DFT results

tetragonal CmAsO4 in #88
functional: DFT-r2SCAN
arsenic electric field gradient (Vzz): 3.70 ×10²¹ V/m²
EFG asymmetry (As): 0.00
As quadrupolar coupling constant CQ (absolute value): 27.8 MHz
position of the highest-frequency peak in the arsenic NQR spectrum: 13.9 MHz
oxygen electric field gradient (Vzz): 13.5 ×10²¹ V/m²
EFG asymmetry (O): 0.25

orthorhombic Zr2Rh3Ga9 in #63
functional: DFT-r2SCAN
zirconium electric field gradient (Vzz): -0.55 ×10²¹ V/m²
EFG asymmetry (Zr): 0.71
Zr quadrupolar coupling constant CQ (absolute value): 2.36 MHz
position of the highest-frequency peak in the zirconium NQR spectrum: 0.655 MHz

tetragonal La2Ir4GaAs3 in #115
functional: DFT-r2SCAN
lanthanum electric field gradient (Vzz): -4.09 ×10²¹ V/m²
EFG asymmetry (La): 0.63
La quadrupolar coupling constant CQ (absolute value): 20.4 MHz
position of the highest-frequency peak in the lanthanum NQR spectrum: 4.18 MHz
gallium electric field gradient (Vzz): -5.59 ×10²¹ V/m²
EFG asymmetry (Ga): 0.00

triclinic C13H17ClN4O in #2
functional: r2SCAN+rVV10
oxygen electric field gradient (Vzz): -15.6 ×10²¹ V/m²
EFG asymmetry (O): 0.11
O quadrupolar coupling constant CQ (absolute value): 9.63 MHz
position of the highest-frequency peak in the oxygen NQR spectrum: 2.88 MHz
chlorine electric field gradient (Vzz): 3.42 ×10²¹ V/m²
EFG asymmetry (Cl): 0.72

YCoGe in Pnma
functional: DFT-r2SCAN
germanium electric field gradient (Vzz): -4.36 ×10²¹ V/m²
EFG asymmetry (Ge): 0.44
Ge quadrupolar coupling constant CQ (absolute value): 20.7 MHz
position of the highest-frequency peak in the germanium NQR spectrum: 3.39 MHz

Zr6Pd2O in P21/c
functional: DFT-r2SCAN
oxygen electric field gradient (Vzz): -1.91 ×10²¹ V/m²
EFG asymmetry (O): 0.80
O quadrupolar coupling constant CQ (absolute value): 1.18 MHz
position of the highest-frequency peak in the oxygen NQR spectrum: 0.323 MHz

tetragonal Ti2NbPt in #131
functional: DFT-r2SCAN
titanium electric field gradient (Vzz): 3.09 ×10²¹ V/m²
EFG asymmetry (Ti): 0.01
Ti quadrupolar coupling constant CQ (absolute value): 18.4 MHz
position of the highest-frequency peak in the titanium NQR spectrum: 3.95 MHz
niobium electric field gradient (Vzz): 12.5 ×10²¹ V/m²
EFG asymmetry (Nb): 0.00

elpasolite Cs2KLuF6
functional: DFT-r2SCAN
cesium electric field gradient (Vzz): 0.00 ×10²¹ V/m²
potassium electric field gradient (Vzz): 0.00 ×10²¹ V/m²
lutetium electric field gradient (Vzz): 0.00 ×10²¹ V/m²
fluorine electric field gradient (Vzz): 0.66 ×10²¹ V/m²
EFG asymmetry (F): 0.00

monoclinic RbGa3S5 in #14
functional: r2SCAN+rVV10
rubidium electric field gradient (Vzz): -2.60 ×10²¹ V/m²
EFG asymmetry (Rb): 0.75
Rb quadrupolar coupling constant CQ (absolute value): 8.38 MHz
position of the highest-frequency peak in the rubidium NQR spectrum: 4.56 MHz

tetragonal Sc5NbZn4 in #123
functional: DFT-r2SCAN
niobium electric field gradient (Vzz): 1.32 ×10²¹ V/m²
EFG asymmetry (Nb): 0.00
Nb quadrupolar coupling constant CQ (absolute value): 10.2 MHz
position of the highest-frequency peak in the niobium NQR spectrum: 1.70 MHz

monoclinic KPtCl6 in #15
functional: r2SCAN+rVV10
potassium electric field gradient (Vzz): -0.42 ×10²¹ V/m²
EFG asymmetry (K): 0.44
K quadrupolar coupling constant CQ (absolute value): 0.612 MHz
position of the highest-frequency peak in the potassium NQR spectrum: 0.316 MHz

hexagonal Y7Pd3 in #186
functional: DFT-r2SCAN
palladium electric field gradient (Vzz): 12.5 ×10²¹ V/m²
EFG asymmetry (Pd): 0.11
Pd quadrupolar coupling constant CQ (absolute value): 199 MHz
position of the highest-frequency peak in the palladium NQR spectrum: 59.6 MHz

hexagonal Y3IrAl3SnGe in #174
functional: DFT-r2SCAN
yttrium electric field gradient (Vzz): 2.56 ×10²¹ V/m²
EFG asymmetry (Y): 0.39
aluminum electric field gradient (Vzz): -3.08 ×10²¹ V/m²
EFG asymmetry (Al): 0.32
Al quadrupolar coupling constant CQ (absolute value): 10.9 MHz
position of the highest-frequency peak in the aluminum NQR spectrum: 3.21 MHz

orthorhombic HfPd in #63
functional: DFT-r2SCAN
hafnium electric field gradient (Vzz): 3.99 ×10²¹ V/m²
EFG asymmetry (Hf): 0.56
Hf quadrupolar coupling constant CQ (absolute value): 325 MHz
position of the highest-frequency peak in the hafnium NQR spectrum: 67.4 MHz
palladium electric field gradient (Vzz): 10.5 ×10²¹ V/m²
EFG asymmetry (Pd): 0.28

orthorhombic K2TiSnO4 in #59
functional: DFT-r2SCAN
potassium electric field gradient (Vzz): 1.70 ×10²¹ V/m²
EFG asymmetry (K): 0.13
K quadrupolar coupling constant CQ (absolute value): 2.48 MHz
position of the highest-frequency peak in the potassium NQR spectrum: 1.24 MHz
titanium electric field gradient (Vzz): -4.85 ×10²¹ V/m²
EFG asymmetry (Ti): 0.17

RhGeSbO6 in P-31c
functional: DFT-r2SCAN
rhodium electric field gradient (Vzz): -1.48 ×10²¹ V/m²
EFG asymmetry (Rh): 0.00
germanium electric field gradient (Vzz): 2.16 ×10²¹ V/m²
EFG asymmetry (Ge): 0.00
Ge quadrupolar coupling constant CQ (absolute value): 10.2 MHz
position of the highest-frequency peak in the germanium NQR spectrum: 1.70 MHz

TlCr2Cl6 in P21/m
functional: r2SCAN+U+rVV10
thallium electric field gradient (Vzz): -6.44 ×10²¹ V/m²
EFG asymmetry (Tl): 0.49
chromium electric field gradient (Vzz): 4.65 ×10²¹ V/m²
EFG asymmetry (Cr): 0.47
Cr quadrupolar coupling constant CQ (absolute value): 16.9 MHz
position of the highest-frequency peak in the chromium NQR spectrum: 8.74 MHz

monoclinic Ti4Ni2Ga5 in #10
functional: DFT-r2SCAN
nickel electric field gradient (Vzz): 3.52 ×10²¹ V/m²
EFG asymmetry (Ni): 0.44
Ni quadrupolar coupling constant CQ (absolute value): 13.8 MHz
position of the highest-frequency peak in the nickel NQR spectrum: 7.12 MHz

hexagonal SrYZn4 in #191
functional: DFT-r2SCAN
strontium electric field gradient (Vzz): -5.86 ×10²¹ V/m²
EFG asymmetry (Sr): 0.00
Sr quadrupolar coupling constant CQ (absolute value): 43.2 MHz
position of the highest-frequency peak in the strontium NQR spectrum: 7.20 MHz
yttrium electric field gradient (Vzz): 2.38 ×10²¹ V/m²
EFG asymmetry (Y): 0.00

double perovskite Sr2DyNbO6
functional: DFT-r2SCAN
strontium electric field gradient (Vzz): -4.68 ×10²¹ V/m²
EFG asymmetry (Sr): 0.25
Sr quadrupolar coupling constant CQ (absolute value): 34.6 MHz
position of the highest-frequency peak in the strontium NQR spectrum: 5.73 MHz
niobium electric field gradient (Vzz): 1.37 ×10²¹ V/m²
EFG asymmetry (Nb): 0.73

tetragonal LaY3Pd12 in #123
functional: DFT-r2SCAN
lanthanum electric field gradient (Vzz): -1.41 ×10²¹ V/m²
EFG asymmetry (La): 0.00
La quadrupolar coupling constant CQ (absolute value): 7.04 MHz
position of the highest-frequency peak in the lanthanum NQR spectrum: 1.51 MHz

orthorhombic SrFe2PN in #63
functional: DFT-r2SCAN
phosphorus electric field gradient (Vzz): -2.52 ×10²¹ V/m²
EFG asymmetry (P): 0.79
nitrogen electric field gradient (Vzz): -0.52 ×10²¹ V/m²
EFG asymmetry (N): 0.41
N quadrupolar coupling constant CQ (absolute value): 0.255 MHz
position of the highest-frequency peak in the nitrogen NQR spectrum: 0.218 MHz

rhombohedral Ba2Mg3Al in #166
functional: DFT-r2SCAN
barium electric field gradient (Vzz): -1.01 ×10²¹ V/m²
EFG asymmetry (Ba): 0.00
Ba quadrupolar coupling constant CQ (absolute value): 5.76 MHz
position of the highest-frequency peak in the barium NQR spectrum: 2.88 MHz
magnesium electric field gradient (Vzz): 0.19 ×10²¹ V/m²
EFG asymmetry (Mg): 0.76

triclinic C15H16ClN3O4 in #2
functional: r2SCAN+rVV10
chlorine electric field gradient (Vzz): -0.75 ×10²¹ V/m²
EFG asymmetry (Cl): 0.78
Cl quadrupolar coupling constant CQ (absolute value): 1.48 MHz
position of the highest-frequency peak in the chlorine NQR spectrum: 0.811 MHz